According to DFT (LDA), B3InN4 in Pmm2 has a N(E) within ~0.2 eV of E_F of 0.123 states/eV per atom.